First-principles data

r2SCAN+rVV10 run on fluorinated monoclinic HfO2(-111) surface (18.3 F/nm²), surface F atom (bonded to Hf, and to Hf of the adsorbate; level with the adsorbate-free surface's top heavy atom; one of 2 alike) beside intact adsorbed HfI4, surface coverage 0.76 nm⁻² (remark: the surface is metastable, as it has a lower form; at best metastable, as a reacted form is lower; a bond of the surface opens) finished: r(F-Hf) = 2.03 Å, substrate–adsorbate bond distance d(F–Hf) = 2.18 Å